r²SCAN predicts that GaBr3Cl6 [R32] has a principal component of the electric field gradient at the chlorine nucleus of -21.21 10²¹ V/m², a Cl quadrupolar asymmetry parameter η_Q of 0.92, a pure quadrupole resonance frequency of ³⁵Cl of 23.70 MHz and a ³⁵Cl quadrupolar coupling constant C_Q of 41.91 MHz.
r²SCAN predicts that Li2PoO3 [P-1] (ISPIN = 1) has a ΔH_f of -1.6 eV atom⁻¹.
HSE06 predicts that SiTeO4 [Pnma] has a calculated band-gap energy of 5.0 eV.
r²SCAN predicts that RbCu4PoS2 [P4/mmm] has a V/N of 20 Å³/atom.
r²SCAN gives La10Dy2Al3Sn [Pmm2] a ΔH_f of -0.3 eV atom⁻¹.
r²SCAN predicts that TiPtGa [P63/mmc] has a ΔH_f of -0.9 eV atom⁻¹.
r²SCAN gives Ac3InO6 [R-3] a maximum eigenvalue of the hole effective-mass tensor of 8.61 m0, a VB1–VB2 splitting at the VBM of 0.13 eV, a minimum CB to CB+1 separation ΔE_min around the CBM of 1.79 eV, a minimum energy spacing between the highest and second-highest valence bands near the band edge of 0.00 eV, an absolute CBM offset between spin channels of 0.00 eV and a magnitude of the exchange splitting of the valence band edge of 0.00 eV.
r²SCAN predicts that Tl2MoO4 [Fd-3m] has a maximum phonon frequency ω_max at the Gamma point (no NAC) of 889 cm⁻¹.
r²SCAN gives LiAsTe2 [P3m1] a net spin moment of 0.0 μB/atom.
r²SCAN+rVV10 predicts that CdGa2Te4 [P-42m] has a density ρ of 5.65 g/cc and a cohesive energy E_c of 2.91 eV atom⁻¹. When CdGa2Te4 (defect chalcopyrite, I-4) is measured, the density is 5.77 g/cm³.
r²SCAN+rVV10 gives La3Ir2C2Sb [Pmmm] a density ρ of 8.96 g/cc, a formation energy with respect to competing phases of 90 meV/atom, a cohesive energy E_c of 6.46 eV atom⁻¹ and a density of states at the Fermi energy of 0.49 per eV per atom.
r²SCAN with independent particles and r²SCAN's gap predicts that Sr3SbAs [R-3] has a high-frequency dielectric constant ε_∞ in the independent-particle approximation of 7.22 and a polarization anisotropy of the absorption onset of 0.19 eV.
r²SCAN+rVV10 predicts that TlSe-type TlInS2 has a density ρ of 6.29 g/cc and a cohesive energy E_c of 3.47 eV atom⁻¹.
r²SCAN+rVV10 predicts that KH4Cl5 [I-42m] has a net spin moment of 0.0 μB/atom.
r²SCAN predicts that Tl3In2F7 [Amm2] has a V/N of 19 Å³/atom.
a relaxation time of 10 fs in PBEsol predicts that K2AuSb [Cmcm] (temperature: 600, doping: 19) has a peak thermoelectric power factor (PF) for electrons at 600 K with a constant relaxation time of 10 fs of 15.5 μW/(cm K²) and a peak thermoelectric power factor (PF) for holes at 600 K with a constant relaxation time of 10 fs of 29.2 μW/(cm K²).
r²SCAN+rVV10 gives PdGa2Se4 [I4/m] (remark: without LO-TO splitting) an ω_max(Γ) of 290 cm⁻¹.
r²SCAN predicts that BaSbS2I [Cmcm] has a net spin moment of 0.0 μB/atom.
r²SCAN gives Sr2YbIn2H2 [I4/mmm] a calculated band-gap energy of 0.0 eV.
r²SCAN+rVV10 gives CuNH2 [P21/m] a V/N of 10 Å³/atom.
r²SCAN+rVV10 predicts that NaCaScBr6 [P312] has a calculated band-gap energy of 3.5 eV.
r²SCAN predicts that HfRh2Zn [Fm-3m] has a shear modulus of 84.8 GPa and a Young's modulus of elasticity of 223 GPa.
PBEsol gives anatase-type IrO2 a density ρ of 10.34 g/cc and a density of states at the Fermi energy of 0.60 per eV per atom. As measured, IrO2 (tetragonal, P42/mnm) has a density of 11.66 g/cm³.
HSE06 gives Rb2LiYF6 [Fm-3m] a calculated band-gap energy of 9.2 eV.
HSE06 predicts that RbN3 [C2/m] has a calculated minimum direct energy gap of 5.42 eV.
a learned potential, harmonic, on a structure that the potential relaxed and DFT didn't predicts that BeNF7 [Cmc21] has a MLIP-predicted lowest ω_opt(Γ) (< 0 if imaginary) of -21 cm⁻¹, a maximum phonon frequency at Γ from a machine-learned interatomic potential (no NAC) of 1211 cm⁻¹, a lowest phonon frequency at cell-doubling wavevectors from a machine-learning potential (negative if imaginary) of -29 cm⁻¹, a wavenumber of the largest imaginary mode from a machine-learned force field (written as negative, 0 if absent) of -29 cm⁻¹ and a maximum phonon frequency (machine-learning potential) of 1233 cm⁻¹.
HSE06 gives BaSnF4 [P4/nmm] a ΔH_f of -3.2 eV atom⁻¹.
r²SCAN predicts that NaLaO2 [I41/amd] has a shear modulus of 36 GPa and a Young's modulus of elasticity of 94 GPa.
r²SCAN predicts that Li2CdAl [F-43m] (ISPIN = 1) has a density ρ of 3.76 g/cc, a cohesive energy E_c of 2.19 eV atom⁻¹ and a density of states at the Fermi energy of 0.241 per eV per atom.
PBEsol gives Cs2YAcO4 [P3m1] a calculated minimum direct energy gap of 2.39 eV.
r²SCAN predicts that MgCrHf2N4 [I-4m2] has a shear modulus of 164.3 GPa and a Young's modulus of elasticity of 395 GPa.
r²SCAN, of the electrons alone, at long wavelengths gives As2TeS2 [P21/c] a birefringence δ of 0.903 and an optical index n of 3.042.